Calculations on polar orthorhombic HfO<sub>2</sub> (space group Pca2_1) with 3.12% of the cations replaced by Sr and 6.25% by Nb (mechanically free, single SQS configuration Hf<sub>29</sub>Nb<sub>2</sub>SrO<sub>64</sub>, uniform polarization flip, spacer layers turn polar and polar layers turn into spacers) with DFT-r2SCAN (remark: not checked against measurements) yield an E<sub>reversed</sub> − E<sub>initial</sub> (dopants fixed in place) of -1.3 meV per formula unit and a ½ΔP on switching, c-axis component of 51.9 μC cm⁻².

With DFT (LDA), we obtain for Pca2₁ HfO<sub>2</sub> with 6.25% Ti on the cation sites (film orientation (001), biaxial strain +1%, one Hf<sub>30</sub>Ti<sub>2</sub>O<sub>64</sub> SQS, switching path: uniform, via tetragonal) (remark: not checked against measurements; the tetragonal structure is no minimum here, so the path may pass by others) an E<sub>reversed</sub> − E<sub>initial</sub> (dopants fixed in place) of 1.9 meV per formula unit and a ½ΔP on switching, c-axis component of 54.1 μC cm⁻².

With r2SCAN+rVV10, we obtain for polar orthorhombic HfO<sub>2</sub> whose cation sites are 3.12% Al and 3.12% Y, with 1.56% of the O sites vacant to compensate (mechanically free, single SQS configuration Hf<sub>30</sub>AlYO<sub>63</sub>, uniform polarization flip, spacer layers turn polar and polar layers turn into spacers) (remark: not checked against measurements) an E<sub>reversed</sub> − E<sub>initial</sub> (dopants fixed in place) of 20.6 meV per formula unit and a ½ΔP on switching, c-axis component of 47.6 μC cm⁻².

Calculations on polar orthorhombic HfO<sub>2</sub> (space group Pca2_1) with 6.25% of the cations replaced by Al and 6.25% by Ta (film orientation (001), biaxial strain 0%, one Hf<sub>28</sub>Al<sub>2</sub>Ta<sub>2</sub>O<sub>64</sub> SQS, switching path: uniform, via tetragonal) with DFT-r2SCAN (remark: not checked against measurements; the tetragonal structure is distorted) yield an E<sub>reversed</sub> − E<sub>initial</sub> (dopants fixed in place) of 2.1 meV per formula unit and a ½ΔP on switching, c-axis component of 46.0 μC cm⁻².

With DFT (LDA), we obtain for Pca2₁ HfO<sub>2</sub> with 6.25% Tb on cation sites, compensated by vacancies on 1.56% of O sites (mechanically free, single SQS configuration Hf<sub>30</sub>Tb<sub>2</sub>O<sub>63</sub>, uniform polarization flip, spacer layers turn polar and polar layers turn into spacers) (remark: not checked against measurements) an E<sub>reversed</sub> − E<sub>initial</sub> (dopants fixed in place) of 18.9 meV per formula unit and a ½ΔP on switching, c-axis component of 51.4 μC cm⁻².

Calculations on polar orthorhombic HfO<sub>2</sub> (space group Pca2_1) with 3.12% of the cations replaced by Ba and 3.12% by W (mechanically free, single SQS configuration Hf<sub>30</sub>BaWO<sub>64</sub>, uniform polarization flip, spacer layers turn polar and polar layers turn into spacers) with DFT (LDA) (remark: not checked against measurements) yield an E<sub>reversed</sub> − E<sub>initial</sub> (dopants fixed in place) of -0.2 meV per formula unit and a ½ΔP on switching, c-axis component of 56.0 μC cm⁻².

Calculations on polar orthorhombic ZrO<sub>2</sub> (space group Pca2_1) with 3.12% of the cations replaced by Ba and 6.25% by Nb (unstressed, one Zr<sub>29</sub>Nb<sub>2</sub>BaO<sub>64</sub> SQS, uniform polarization inversion, polar → tetragonal → reversed polar) with DFT (LDA) (remark: not checked against measurements) yield an E<sub>reversed</sub> − E<sub>initial</sub> (dopants fixed in place) of -6.1 meV per formula unit and a ½ΔP on switching, c-axis component of 56.8 μC cm⁻².

Calculations on La-doped polar orthorhombic (Pca2_1) ZrO<sub>2</sub> with La on 6.25% of cation sites, compensating vacancies on 1.56% and uncompensated vacancies on 3.12% of the O sites (fully relaxed, one Zr<sub>30</sub>La<sub>2</sub>O<sub>61</sub> SQS, uniform shift-across (SA) switching path through Pbcm, O passing through the cation planes) with DFT-r2SCAN (remark: not checked against measurements; an electronic state is unsure) yield an E<sub>reversed</sub> − E<sub>initial</sub> (dopants fixed in place) of 5.2 meV per formula unit and a ½ΔP on switching, c-axis component of 70.5 μC cm⁻².

Calculations on Pca2₁ Hf<sub>0.75</sub>Zr<sub>0.25</sub>O<sub>2</sub> with 3.12% Ti on the cation sites (mechanically free, single SQS configuration Hf<sub>23</sub>Zr<sub>8</sub>TiO<sub>64</sub>, uniform polarization flip, spacer layers turn polar and polar layers turn into spacers) with DFT (LDA) (remark: not checked against measurements) yield an E<sub>reversed</sub> − E<sub>initial</sub> (dopants fixed in place) of -0.4 meV per formula unit and a ½ΔP on switching, c-axis component of 57.2 μC cm⁻².

With DFT (LDA), we obtain for Pca2₁ Hf<sub>0.5</sub>Zr<sub>0.5</sub>O<sub>2</sub> with 3.12% Be on cation sites, compensated by vacancies on 1.56% of O sites (uniform switching with polar-spacer interchange, (111) film, ε<sub>biax</sub> = +2%, one quasirandom Zr<sub>16</sub>Hf<sub>15</sub>BeO<sub>63</sub> cell) (remark: not checked against measurements) an E<sub>reversed</sub> − E<sub>initial</sub> (dopants fixed in place) of 2.2 meV per formula unit and a ½ΔP on switching, c-axis component of 44.7 μC cm⁻².

With DFT (LDA), we obtain for HfO<sub>2</sub> in the polar orthorhombic (Pca2₁) phase with anion-site C (3.12%) and compensating vacancies on 3.12% of the O sites (mechanically free Hf<sub>32</sub>C<sub>2</sub>O<sub>60</sub> cell, single-domain switching, spacer layers turning polar and polar layers nonpolar) (remark: not checked against measurements; an electronic state is unsure) an E<sub>reversed</sub> − E<sub>initial</sub> (dopants fixed in place) of 42.5 meV per formula unit and a ½ΔP on switching, c-axis component of 48.4 μC cm⁻².

Calculations on Pca2₁ Hf<sub>0.5</sub>Zr<sub>0.5</sub>O<sub>2</sub> with 6.25% Ce on the cation sites (film orientation (001), biaxial strain +3%, one Hf<sub>15</sub>Zr<sub>15</sub>Ce<sub>2</sub>O<sub>64</sub> SQS, switching path: uniform, via tetragonal) with r2SCAN+rVV10 (remark: not checked against measurements; the tetragonal structure is no minimum here, so the path may pass by others) yield an E<sub>reversed</sub> − E<sub>initial</sub> (dopants fixed in place) of 3.1 meV per formula unit and a ½ΔP on switching, c-axis component of 38.7 μC cm⁻².